PET-OMAD-S (machine-learned potential) gives a freestanding sheet of TiSeTe a mean in-plane Young's modulus of the sheet of 34.05 N/m.
PBE gives a freestanding sheet of GaSe (gallium(II) selenide) a mean in-plane Young's modulus of the sheet of 66.33 N/m.
SevenNet-l3i5+D3(BJ) (machine-learned potential) predicts that a freestanding sheet of CdZnCl4 has a mean in-plane Young's modulus of the sheet of 29.10 N/m.
PBE predicts that a sheet of AlN has a mean in-plane Young's modulus of the sheet of 113.4 N/m.
r2SCAN predicts that a freestanding sheet of HfSe2 (hafnium diselenide) has a mean in-plane Young's modulus of the sheet of 73.55 N/m.
MACE-MPA-0 (machine-learned potential) gives a freestanding sheet of CdSnCl6 a mean in-plane Young's modulus of the sheet of 13.97 N/m.
PBEsol predicts that a sheet of SnS2 has a mean in-plane Young's modulus of the sheet of 70.20 N/m.
PBEsol+D3 predicts that a freestanding sheet of CuBr (cuprous bromide) has a mean in-plane Young's modulus of the sheet of 20.31 N/m.